Q: What does r²SCAN give for In3Al3AsSb5 (Pmm2)?
A: The reciprocal of the direction-averaged inverse hole effective mass is 0.129 m_0.

Q: What does LDA give for WMo3Te8 (Imm2) (-1.5% biaxial strain in the (010) plane, other dimensions held)?
A: The reciprocal of the direction-averaged inverse hole effective mass is 0.656 m_0.